Calculated properties

When the band of the antisymmetric Zr-O stretch of O bonded to Hf and three Zr (mixed with the Zr-O stretch of O bonded to Hf and two Zr; one mode per cell) at the reacting site after the step HfCl3* → HfCl2* + Cl* (earlier: HfCl4 dissociates at its bond to Cl) on bare monoclinic ZrO2(-111) (1.3 nm² cell) is calculated with rev-vdW-DF2 (remark: such values missed their lab check in r2SCAN+rVV10; the product may have lower forms; less sure, as it couples to atoms that were held), the harmonic frequency ω is 519 cm-1.